DFT results

| Formula | System | Functional | Remark | Result |
|---|---|---|---|---|
| monoclinic (P21/c) ZrO2 with Al on 12.5% of the cation sites and compensating vacancies on 3.12% of the O sites, with the dopants filling adjacent cation planes in turn, normal to the polar phase's a axis | Zr28Al4O62 supercell, zero stress | DFT (PBEsol) | not checked against measurements | shortest pseudocubic lattice parameter 5.117 Å; length of the middle pseudocubic axis 5.147 Å; length of the longest pseudocubic cell edge 5.245 Å |
| EtSH adsorbed on hydroxylated wurtzite ZnO(10-10), with 3.0 terminal OH, 3.0 bridging OH and 3.0 H2O per nm² | coverage 0.75 per nm², intact | RPBE-D3//r²SCAN+rVV10 | not checked against measurements; at best metastable, as a reacted form is lower in r2SCAN+rVV10 | E_ad (negative values indicate attraction to the surface) -0.53 eV |
| SiHF3 adsorbed on C49 TiSi2(021) with Si termination (a < c < b setting) | - | rev-vdW-DF2 | - | r_max(F–Si), adsorbate-internal bonds 1.59 Å; r(Si–H) within the adsorbate 1.47 Å |
| CCHC on the (111) surface of rhodium | - | rev-vdW-DF2 | - | nearest surface Rh distance from adsorbate C 1.95 Å; d(C–C) in the adsorbate 1.46 Å; r(C–H) within the adsorbate 1.09 Å |